CdIn4P4Se (R3m, No. 160); r²SCAN with spin-orbit coupling; E_inv (r2SCAN, negative for inverted bands): 0.88 eV